Simulation summary

We ran HSE06 on ordered In0.5Ga0.5S (R3m) and found that its mean atomic volume is 27.0 Å³/atom.